First-principles data

When tetragonal ZnAl6As4S4 (I-4m2) is calculated with r2SCAN+rVV10, the calculated direct band gap is 1.82 eV.

We ran DFT-r2SCAN on cubic CuAl5O8 (P4_332) and found that its magnetic moment per atom is 0.0 Bohr magnetons per atom.

When PrOs2 (Ama2) is calculated with DFT-HSE06 (remark: 4f levels left out), the calculated energy band gap is 0.0 eV.

When orthorhombic Ba2AgO(PO4) (Pbcm) is calculated with DFT-r2SCAN, the volumetric mass density is 5.28 g/cc, the ΔE vs. competing phases is 56 meV atom⁻¹ and the cohesive energy (E_coh) is 5.31 eV per atom.

When tetragonal Mg2Cu (I4/mcm) is calculated with DFT-r2SCAN, the incompressibility is 61 GPa.

We ran DFT-r2SCAN on the (10-1) surface of Ca3Dy2O6 (C2/m) and found that its surface energy per unit area is 0.8 J/m².

We ran DFT-r2SCAN on the rhombohedral CaSnN2 (10-14) surface (R-3m) and found that its surface energy per unit area is 0.9 J/m².

When tetragonal Fe7Al (I4/mmm) is calculated with r2SCAN with the RPA's correction, the average E_f of a set of vacancies after RPA correction is 1.87 eV.